cubic yttria, F–Ge complex (F(O)–Ge(Y)), charge -1, spin 1/2, on the Y site with 6 O at a mean 2.28 Å, about C1 symmetry, nucleus: Y with 6 O at 2.28 to 2.32 Å, 3.29 Å from the atom with the most spin; r²SCAN on HSE06 geometries (remark: the isotropic part lacks core polarization); isotropic ⁸⁹Y hyperfine coupling a 1.89 MHz; axial ⁸⁹Y hyperfine coupling b (A∥ = a + 2b) -0.73 MHz